First-principles data

## monoclinic Ga2SeSTe (Cc, No. 9)
r²SCAN results
lowest optical phonon frequency at Γ (imaginary shown as negative): 49.26 cm^-1